formula  system  functional  remark  segregation energy from the film's middle (negative if favorable) [eV per Hf]
free-standing (101) slab of tetragonal (P42/nmc) ZrO2 with 6 cation layers  indexed on a 3.6 × 3.6 × 5.2 Å cell, bare, doped with 1 Hf for Zr per 45 Å² cell, dopants in the outermost cation layer  r2SCAN+rVV10  this method missed its lab check  0.112